First-principles data

At the r2SCANh level, monoclinic Li₅AsO₅ (C2/m) shows a theoretical VBM–CBM gap of 4.49 eV.
According to PBEsol+DMFT, tetragonal AlPt₂Pd (P4/mmm) has a theoretical VBM–CBM gap of 0.00 eV.